Simulation summary

* gas-phase negative-ion formation process SrCl + e⁻ → Cl⁻ + Sr: B2GP-PLYP-D3(BJ)//ωB97X-D3(BJ) (remark: not checked against measurements) thermochemical threshold energy at 0 K 0.76 eV
* a-InGaZnO₄ cooled at a rate of 3 × 10¹² K/s, Zn atom (neighbours O at 1.94, 2.00, 2.01 and 2.16 Å; H at 1.69 Å; nearest metal Zn at 2.90 Å; 1.69 Å from the defect) at interstitial H (charge 0; as H on metal; nearest metals Zn at 1.7 Å, Ga at 2.1 Å, Zn at 2.8 Å, Ga at 3.2 Å and In at 3.4 Å): DFT-r2SCAN (remark: a learned potential made the glass; the isotropic part lacks core polarization; this form is never the stable one in HSE06) isotropic ⁶⁷Zn hyperfine coupling -12.7 MHz, principal ⁶⁷Zn hyperfine value (smallest in size) 8.7 MHz, principal ⁶⁷Zn hyperfine value (middle in size) -14.5 MHz, principal ⁶⁷Zn hyperfine value (largest in size) -32.3 MHz
* homogeneous gas reaction MoO₂Cl₂ + SiF₂ → MoO₂(SiClF₂)Cl (bond insertion): transition-state theory with Eckart tunneling on ωB97M-V//ωB97X-D3(BJ) (remark: this method missed its lab check on rates; a lower saddle may exist; may be far slower at low pressure) log10 of the reaction probability per collision (100 °C, high-pressure limit) -6.3, log10 of the reaction probability per collision (200 °C, high-pressure limit) -6.1, log10 of the reaction probability per collision (300 °C, high-pressure limit) -6.0, log10 of the reaction probability per collision (400 °C, high-pressure limit) -5.9
* NbP (niobium phosphide) in I4₁md, suspended 0.78 nm diameter [110]-oriented nanowire, modeled as a periodic Nb₇P₇ cell of 14 atoms: RPBE on rescaled r2SCAN geometries (remark: this method missed its lab check on elements' work functions) work function 3.89 eV
* the aqueous conversion of [Ru(NH3)(H2O)5]⁴⁺ (octahedral, triplet) to [Ru(NH3)(H2O)6]⁴⁺ (capped octahedral, singlet), balanced by liquid water: LC-ωPBE-D3(BJ)/SMD//B3LYP-D4 with no outer waters (remark: not checked against measurements) standard Gibbs energy change at 25 °C 60.4 kJ/mol
* Ru at the Cu(111)/bcc Ta(110) coincidence interface, one solute per 0.78 nm² of interface, lattice-matched at 14:10 surface cells with a 10.2° twist, mismatch strain of 3.1% and -2.7% taken up by Ta: RPBE (remark: the same calculation in r2SCAN missed its lab check; an idealized interface, with no sites tried inside the Ta; the conductor would break within itself first) Rice-Wang change in the work of separation per solute atom (negative if embrittling) (solute on the Cu fracture surface) 1.30 eV
* Si(111) capped by a monolayer of H, one on each topmost Si, etch step (*Si)GeCl3 + HF(g) → *SiH + GeCl3F(g) (HF breaking the last Ge-Si back bond), surface unit cell of 1.15 nm²: transition-state theory on HSE06-D3(BJ)//r2SCAN+rVV10 (remark: r2SCAN+rVV10 missed its lab check on barriers) log10 of the rate of crossing the barrier in s⁻¹ (from the gas at 1 Torr, per free site, 25 °C) -34.4, log10 of the rate of crossing the barrier in s⁻¹ (from the gas at 1 Torr, per free site, 250 °C) -18.5, log10 of the rate of crossing the barrier in s⁻¹ (from the gas at 1 Torr, per free site, 600 °C) -9.8, log10 of the rate constant of crossing the barrier in s⁻¹ (from the adsorbed state, 25 °C) -28.7, log10 of the rate constant of crossing the barrier in s⁻¹ (from the adsorbed state, 250 °C) -11.4
* fluorinated (101̄0)-oriented wurtzite ZnO, fluorine areal density 11.9×10¹⁴ cm⁻², ligand transfer F* + SiCl4 → Cl* + SiFCl3, which hands Cl to a top Zn atom (originally bonded to 4 F and 1 O; already with 1 Cl in place of as many F), surface unit cell of 1.34 nm²: transition-state theory on r2SCAN+rVV10 (remark: this method missed its lab check on barriers; the surface is metastable, as it has a lower form) log10 of the rate of crossing the barrier in s⁻¹ (from the gas at 1 Torr, per free site, 150 °C) -0.4, log10 of the rate of crossing the barrier in s⁻¹ (from the gas at 1 Torr, per free site, 250 °C) -0.1, log10 of the rate of crossing the barrier in s⁻¹ (from the gas at 1 Torr, per free site, 350 °C) 0.1, log10 of the rate constant of crossing the barrier in s⁻¹ (from the adsorbed state, 150 °C) 4.9, log10 of the rate constant of crossing the barrier in s⁻¹ (from the adsorbed state, 250 °C) 6.2, log10 of the rate constant of crossing the barrier in s⁻¹ (from the adsorbed state, 350 °C) 7.0